Computed values

compound  symmetry  functional  result
MnPdAu2  P4/mmm  DFT-r2SCAN  field gradient Vzz (Mn) 0.06 ×10²¹ V/m²; field gradient's asymmetry (Mn) 0.00; quadrupole coupling size (Mn) 0.479 MHz; highest NQR line (Mn) 0.144 MHz; field gradient Vzz (Pd) 6.32 ×10²¹ V/m²; field gradient's asymmetry (Pd) 0.00
LaPdAl4Ge2  #166  DFT-r2SCAN  field gradient Vzz (La) 1.72 ×10²¹ V/m²; field gradient's asymmetry (La) 0.00; quadrupole coupling size (La) 8.58 MHz; highest NQR line (La) 1.84 MHz; field gradient Vzz (Pd) -1.77 ×10²¹ V/m²; field gradient's asymmetry (Pd) 0.00